We ran DFT-r2SCAN on Cu3B6O12·H2O [Fdd2] and found that its energy above hull is 23 meV/atom, its cohesive energy is 5.71 eV/atom and its density is 4.10 g/cm³.